First-principles data

[PET-MAD-S 1.6+D3(BJ) (machine-learned potential)] hexagonal Cl1 La1 Te1 [P6₃mc, #186]: isotropic shear modulus μ (Hill approximation) = 18.32 GPa, Young's modulus E in the Hill approximation = 48.47 GPa, c11 = 72.08 GPa, c12 = 40.68 GPa, c13 = 29.85 GPa, c33 = 67.29 GPa